With r2SCAN+DMFT at 600 K, paramagnetic, with an assumed rate for phonons, we obtain for V3O7 (I4/mmm, No. 139) (remark: with mostly assumed scattering) a resistivity at 600 K by DMFT of 491 μΩ cm and a Seebeck coefficient at 600 K by DMFT of -25 μV/K.

With r2SCAN+DMFT at 600 K, paramagnetic, with an assumed rate for phonons, we obtain for TcIrMg2O6 (P2_1/c, No. 14) (double counting: following, bands: r2scan, kelvin: 600) a resistivity at 600 K by DMFT of 319 μΩ cm and a Seebeck coefficient at 600 K by DMFT of 32 μV/K.

Calculations on Mn5Fe2H13 (R3m) (double counting: fixed, bands: r2scan, kelvin: 600) with r2SCAN+DMFT at 600 K with a fixed double counting, paramagnetic, with an assumed rate for phonons yield a resistivity at 600 K by DMFT of 815 μΩ cm and a paramagnet's Seebeck coefficient at 600 K by DMFT of -107 μV/K.

With r2SCAN+DMFT at 600 K with a fixed double counting, paramagnetic, with an assumed rate for phonons, we obtain for Mn16Ge3SbTe8 (C2/m, No. 12) (double counting: fixed, bands: r2scan, kelvin: 600) a resistivity at 600 K by DMFT of 1130 μΩ cm and a paramagnet's Seebeck coefficient at 600 K by DMFT of -17 μV/K.

Calculations on Cu2Mn3As3 (I4/mmm, No. 139) (double counting: fixed, bands: r2scan, kelvin: 600) with r2SCAN+DMFT at 600 K with a fixed double counting, paramagnetic, with an assumed rate for phonons yield a resistivity at 600 K by DMFT of 221 μΩ cm and a paramagnet's Seebeck coefficient at 600 K by DMFT of 4 μV/K.

With r2SCAN+DMFT at 600 K with a fixed double counting, paramagnetic, with an assumed rate for phonons, we obtain for Fe4CsTe4 (C2/m, No. 12) a resistivity at 600 K by DMFT of 793 μΩ cm and a paramagnet's Seebeck coefficient at 600 K by DMFT of -16 μV/K.

Calculations on Co5In11 (P2/m) (double counting: fixed, bands: r2scan, kelvin: 600) with r2SCAN+DMFT at 600 K with a fixed double counting, paramagnetic, with an assumed rate for phonons (remark: with mostly assumed scattering) yield a resistivity at 600 K by DMFT of 223 μΩ cm and a paramagnet's Seebeck coefficient at 600 K by DMFT of -53 μV/K.

Calculations on V2LaSr2O7 (I4/mmm, No. 139) (double counting: following, bands: r2scan, kelvin: 600) with r2SCAN+DMFT at 600 K, paramagnetic, with an assumed rate for phonons yield a resistivity at 600 K by DMFT of 248 μΩ cm.

Calculations on Fe6GeTe4Se4 (C222, No. 21) (double counting: fixed, bands: r2scan, kelvin: 600) with r2SCAN+DMFT at 600 K with a fixed double counting, paramagnetic, with an assumed rate for phonons (remark: with mostly assumed scattering) yield a resistivity at 600 K by DMFT of 369 μΩ cm and a paramagnet's Seebeck coefficient at 600 K by DMFT of 33 μV/K.

Calculations on Fe2MgAs2 (P-4m2, No. 115) (double counting: fixed, bands: r2scan, kelvin: 600) with r2SCAN+DMFT at 600 K with a fixed double counting, paramagnetic, with an assumed rate for phonons yield a resistivity at 600 K by DMFT of 356 μΩ cm.

With r2SCAN+DMFT at 600 K with a fixed double counting, paramagnetic, with an assumed rate for phonons, we obtain for CdCo4Sc (F-43m, No. 216) (double counting: fixed, bands: r2scan, kelvin: 600) (remark: with mostly assumed scattering) a resistivity at 600 K by DMFT of 81 μΩ cm.

With r2SCAN+DMFT at 600 K with a fixed double counting, paramagnetic, with an assumed rate for phonons, we obtain for Fe6GeTe6S2 (C222) (double counting: fixed, bands: r2scan, kelvin: 600) a resistivity at 600 K by DMFT of 502 μΩ cm.